First-principles data

formula  symmetry  system  theory  result
Mo2Ta2TiSe10  P3m1  -  rev-vdW-DF2  DOS near EF (about ±0.4 eV) 0.488 states/eV per atom
NbCoAl10  R-3  -  LAK  DOS near EF (about ±0.4 eV) 0.316 states/eV per atom
α-pentatantalum trisilicide  I4/mcm  biaxial ε∥ = +1.6%, (001) plane  rSCAN  DOS near EF (about ±0.4 eV) 0.357 states/eV per atom
Mg2ScV  Pmmm  ↑↓↑↓ spin stacking of (001) planes  DFT (PBE)  DOS near EF (about ±0.4 eV) 0.876 states/eV per atom; largest local magnetic moment (spin contribution) 2.426 Bohr magnetons; energy relative to the ferromagnetically initialized configuration -68.90 meV per V atom
TaW2MoS8  P3m1  +3% [1-100] uniaxial strain, lateral dimensions fixed  DFT-LDA  DOS near EF (about ±0.4 eV) 0.168 states/eV per atom
Sn3MoSe8  P-6m2  -  rVV10  DOS near EF (about ±0.4 eV) 0.492 states/eV per atom
pyrite-type palladium diselenide  -  biaxial ε∥ = +1.5%, (001) plane  rVV10  DOS near EF (about ±0.4 eV) 0.576 states/eV per atom; energy difference ΔE with respect to the unstrained lattice 1.605 meV per atom; average in-plane stress (σxx + σyy)/2 (tensile > 0) 0.987 GPa
W3Mo5N8  Pmm2  Pmm2 ordering, 31% unlike pairs  r2SCAN meta-GGA  DOS near EF (about ±0.4 eV) 0.348 states/eV per atom; energy per atom referenced to the Pm atomic arrangement -48.70 meV per atom
Hf4CN3  C2/m  C2/m ordering, 38% unlike pairs  r2SCAN meta-GGA  DOS near EF (about ±0.4 eV) 0.242 states/eV per atom; energy relative to the C2/m ordering with 46% unlike pairs 8.177 meV per atom
Al13Os4  C2/m  [001]–[010] shear strain: +2.4%  DFT (PBEsol)  DOS near EF (about ±0.4 eV) 0.250 states/eV per atom; energy difference ΔE with respect to the unstrained lattice 2.560 meV per atom; σ_shear 2.249 GPa
cubic pyrochlore Cd2Re2O7  -  -  r2SCAN meta-GGA  DOS near EF (about ±0.4 eV) 0.255 states/eV per atom; spin polarization near EF 67.77 %; largest local magnetic moment (spin contribution) 1.645 Bohr magnetons
Ti2Al3C4  P63/mmc  -  DFT-LDA  DOS near EF (about ±0.4 eV) 0.166 states/eV per atom
NaY2Zn8In  Pmm2  +1.6% uniaxial strain along [001], other dimensions held  DFT-LDA  DOS near EF (about ±0.4 eV) 0.479 states/eV per atom
ReMoN2O2  Pc  at 2 GPa  DFT-LDA  DOS near EF (about ±0.4 eV) 0.319 states/eV per atom
TaNbN2  P-6  -0.8% biaxial strain in the (0001) plane  DFT (PBEsol)  DOS near EF (about ±0.4 eV) 0.126 states/eV per atom; energy difference ΔE with respect to the unstrained lattice 3.187 meV per atom; average in-plane stress (σxx + σyy)/2 (tensile > 0) -5.357 GPa
SnPt3SSe7  P3m1  biaxial ε∥ = +0.8%, (0001) plane  GFN1-xTB (tight binding)  DOS near EF (about ±0.4 eV) 0.430 states/eV per atom; energy difference ΔE with respect to the unstrained lattice 0.327 meV per atom; average in-plane stress (σxx + σyy)/2 (tensile > 0) 0.472 GPa